DFT results

GGA-PBE gives the tetragonal SrAuSi3(1 0 0) surface in I4mm (8.9 Å thick film) (remark: doubtful) a D(E) averaged from about 0.2 eV below to about 0.2 eV above E_F of 0.239 states/eV per atom.
PW91 predicts that hexagonal NiSe in P63/mmc has a D(E) averaged from about 0.2 eV below to about 0.2 eV above E_F of 0.706 states/eV per atom and an average v_F of 3.715 10⁵ m/s.
r²SCAN gives the tetragonal LiTiO2(0 0 1) surface in I41/amd (8.4 Å thick film) a D(E) averaged from about 0.2 eV below to about 0.2 eV above E_F of 0.227 states/eV per atom.
optB88-vdW gives a free-standing 2D crystal of monoclinic VSnSe4 in P2/m (2 monolayers) a D(E) averaged from about 0.2 eV below to about 0.2 eV above E_F of 0.491 states/eV per atom, a near-E_F spin polarization of 51.57 % and a highest spin magnetic moment among all atomic sites of 0.943 Bohr magnetons.
GGA-PBEsol predicts that the (0 0 1) surface of tetragonal diiron silicide (Fe2Si) in I4/mmm (13.2 Å thick film) has a D(E) averaged from about 0.2 eV below to about 0.2 eV above E_F of 0.926 states/eV per atom, a near-E_F spin polarization of -20.46 % and a highest spin magnetic moment among all atomic sites of 2.191 Bohr magnetons.
GGA-PBE predicts that the monoclinic RuNi7Si4(1 0 0) surface in C2/m (15.2 Å thick film) has a D(E) averaged from about 0.2 eV below to about 0.2 eV above E_F of 0.547 states/eV per atom.
GGA-PBE gives the orthorhombic VTaO4(0 1 0) surface in Cmmm (13.5 Å thick film) a D(E) averaged from about 0.2 eV below to about 0.2 eV above E_F of 0.532 states/eV per atom, a near-E_F spin polarization of 98.85 % and a highest spin magnetic moment among all atomic sites of 1.740 Bohr magnetons.
LDA predicts that a slab cut parallel to the (100) plane of AgCuAl (around 8 angstroms thick, outermost silver swapped out for nickel) (remark: doubtful) has a D(E) averaged from about 0.2 eV below to about 0.2 eV above E_F of 0.404 states/eV per atom.
GGA-PBEsol predicts that the tetragonal ThCo2Sn2(1 0 0) surface in P4/nmm (6.6 Å thick film) has a D(E) averaged from about 0.2 eV below to about 0.2 eV above E_F of 1.088 states/eV per atom, a near-E_F spin polarization of -4.56 % and a highest spin magnetic moment among all atomic sites of 0.572 Bohr magnetons.
LDA predicts that the orthorhombic HfTiCSi(0 1 0) surface in Pmc21 (4.8 Å thick film) has a D(E) averaged from about 0.2 eV below to about 0.2 eV above E_F of 0.847 states/eV per atom.
GGA-PBEsol gives the C16 Zr2Rh(1 0 1) surface (8.4 Å thick film) a D(E) averaged from about 0.2 eV below to about 0.2 eV above E_F of 1.240 states/eV per atom.
PBE+D3(BJ) gives a sheet of Hg2AsI in R3m (1 layer) a D(E) averaged from about 0.2 eV below to about 0.2 eV above E_F of 0.071 states/eV per atom.
LDA predicts that a free-standing 2D crystal of rhombohedral ordered NiS0.5Te0.5 in R3m (2 monolayers) has a D(E) averaged from about 0.2 eV below to about 0.2 eV above E_F of 0.635 states/eV per atom.
GGA-PBE gives the (1 1 1) surface of cubic nickel disilicide (NiSi2) in Fm-3m (12.5 Å thick film) a D(E) averaged from about 0.2 eV below to about 0.2 eV above E_F of 0.313 states/eV per atom.
LDA gives orthorhombic CoCuAl2 in Pmn21 a D(E) averaged from about 0.2 eV below to about 0.2 eV above E_F of 0.467 states/eV per atom.
GGA-PBEsol predicts that a sheet of TaSnS4 in P2/m (1 layer) has a D(E) averaged from about 0.2 eV below to about 0.2 eV above E_F of 0.414 states/eV per atom.